DFT results

amorphous SiO2 with 4.1 OH/nm², band of the umbrella of SiH3 bonded to O (one mode per cell) at the reacting site before the step O-H* + O-SiH3* → (O)2SiH2* + H2 (earlier: SiH3(NiPr2) binds at O-H and loses NiPr2 as HNiPr2), lateral cell size 1.5 nm² by r²SCAN+rVV10 (remark: not checked against measurements; one small patch, and a learned potential made the glass) → IR band intensity per simulation cell (electric field along the surface normal) 69 km/mol
Si(100)-(2×1), with one H on each dimer atom, band of the antisymmetric deformation of CH3 bonded to C (2 modes per cell) at the reacting site after the step Si-H* + Si(nPr)(OMe)3 → Si-Si(nPr)(OMe)2* + MeOH, 1.2 nm² cell by rev-vdW-DF2 (remark: not checked against measurements; the product may have lower forms) → IR band intensity per simulation cell (electric field along the surface normal) 3.3 km/mol